monoclinic Cu5Mo4O30Sr10W (space group C2/m) | DFT (r2SCAN) | distance to the convex hull 39 meV/atom | atomization energy per atom 5.48 eV per atom | mass per unit volume 6.03 g/cm³ | formation energy with SOC -2.417 eV per atom